Simulation summary

crystal, space group, case, method, remark, result, lab value
monoclinic Li2CdTe2, #11, P = 1.5 GPa, vdW-DF3-opt1, -, harmonic mean of the directional hole effective masses 0.370 mₑ, -
rhombohedral Pb3Nb2O8, #166, constrained to the Ba3Nb2O8 lattice, optB88-vdW, doubtful, harmonic mean of the directional hole effective masses 1.570 mₑ, -
monoclinic Cd3Mg2Se3TeS, #8, -, BEEF-vdW, -, harmonic mean of the directional hole effective masses 0.529 mₑ, -
15R-carborundum, -, shear strain of +2.25% between the [11-20] and [1-100] directions, AK13, -, harmonic mean of the directional hole effective masses 0.727 mₑ, unstrained SiC (phase not stated): hole mass = 1 m_e
C6H6AlIO2, P-1, -, rVV10, doubtful, harmonic mean of the directional hole effective masses 2.423 mₑ, -
rhombohedral MgCd2ZnTe4, #160, "R3m ordered phase, 30% dissimilar pairs", PBEsol, -, "harmonic mean of the directional hole effective masses 0.247 mₑ; E_rel (reference: R3m ordering, 40% unlike pairs) 0.835 meV atom⁻¹", -
alpha-Ga2O3, R-3c, "+2.4% biaxial strain in the (10-10) plane, other dimensions held", PBEsol, doubtful, harmonic mean of the directional hole effective masses 1.290 mₑ, -
monoclinic Hf2ZrSiO8, #6, -, PBEsol, doubtful, harmonic mean of the directional hole effective masses 2.935 mₑ, -
Pb4H8N2S2, C2/c, -, rVV10, -, harmonic mean of the directional hole effective masses 0.631 mₑ; Hill-averaged shear modulus GH 4.62 GPa; Hill-averaged Young's modulus 12.46 GPa; polycrystalline Poisson's ratio ν (Hill average) 0.349, -
monoclinic In2AlGa2P4As, #8, uniaxially strained by +2.4% along [100], PBEsol, -, "harmonic mean of the directional hole effective masses 0.179 mₑ; strain energy 4.484 meV atom⁻¹; σ (uniaxial, tension positive) 2.679 GPa", -
Ca2MgO3, P-3m1, -, r2SCAN, -, harmonic mean of the directional hole effective masses 0.935 mₑ; Hill-averaged shear modulus GH 82.86 GPa; Hill-averaged Young's modulus 204.8 GPa; single-crystal elastic constant C11 229.2 GPa; single-crystal elastic constant C12 83.45 GPa, -
orthorhombic Mg3TeSe2, #71, (010) in-plane biaxial strain of -1%, PBEsol, -, harmonic mean of the directional hole effective masses 0.433 mₑ; strain energy 1.931 meV atom⁻¹; mean in-plane stress σ∥ (positive = tensile) -1.392 GPa, -
rhombohedral MgLu2SiO6, #148, -, PBEsol, doubtful, harmonic mean of the directional hole effective masses 2.197 mₑ, -
orthorhombic ordered In0.25Sc0.75N, #44, -, LDA, -, harmonic mean of the directional hole effective masses 0.476 mₑ, -
tetragonal GeTiO3, #99, P = 16 GPa, SCAN, -, harmonic mean of the directional hole effective masses 0.537 mₑ, -
C6H8B2Te4, P-1, at 0.5 GPa, r2SCAN+D3(BJ), -, harmonic mean of the directional hole effective masses 1.251 mₑ, -
orthorhombic Ga2STe2, #44, (100) in-plane biaxial strain of +0.75%, optB88-vdW, -, harmonic mean of the directional hole effective masses 0.435 mₑ, -
trigonal WInO4, #164, -, PBEsol, doubtful, harmonic mean of the directional hole effective masses 2.560 mₑ, -
triclinic C8H12S4, #2, P = 3 GPa, rVV10, -, harmonic mean of the directional hole effective masses 2.070 mₑ, -
rhombohedral ZnH12TeO9, #146, -, LDA, doubtful, harmonic mean of the directional hole effective masses 2.794 mₑ, -
BaSF, C2/m, -, LDA, doubtful, harmonic mean of the directional hole effective masses 2.087 mₑ, -
willemite-II Si3N4, I-43d, "+1.5% biaxial strain in the (001) plane, other dimensions held", GFN1-xTB (tight binding), doubtful, harmonic mean of the directional hole effective masses 2.435 mₑ, -
kyanite (Al2SiO5), -, (100) in-plane biaxial strain of -1.2%, PBEsol, -, harmonic mean of the directional hole effective masses 2.236 mₑ; strain energy 3.710 meV atom⁻¹; mean in-plane stress σ∥ (positive = tensile) -5.041 GPa, -
triclinic C7H6ClNO2, #2, P = 1.5 GPa, HSE06+D3, doubtful: two programs disagree under rVV10, harmonic mean of the directional hole effective masses 3.586 mₑ, -
monoclinic C5H8Te3, #15, P = 6 GPa, r2SCAN+rVV10, -, harmonic mean of the directional hole effective masses 0.294 mₑ, -
C8H6N2O2S4, P-1, at 3 GPa, r2SCAN+D3(BJ), -, harmonic mean of the directional hole effective masses 0.511 mₑ, -
C10H14O4Pt, P-1, -, r2SCAN+rVV10, doubtful, harmonic mean of the directional hole effective masses 2.190 mₑ, -
CaMgAl2O5, Cm, -, r2SCAN, doubtful, harmonic mean of the directional hole effective masses 1.372 mₑ, -
Ge2H6O2S, Cmcm, -, r2SCAN+D3(BJ)-ATM, -, harmonic mean of the directional hole effective masses 1.467 mₑ, -
trigonal Sc2H2IBr3, #156, -, LDA, -, harmonic mean of the directional hole effective masses 1.542 mₑ, -
B8 magnesium telluride, -, uniaxially strained by +2% along [11-20], MN12-L, -, harmonic mean of the directional hole effective masses 0.403 mₑ, -
trigonal ZnO (zinc(II) oxide), #156, -, PBEsol, -, harmonic mean of the directional hole effective masses 0.355 mₑ; median optical transition energy 5.736 eV, "ZnO (wurtzite, P63mc): hole mass = 0.59 m_e"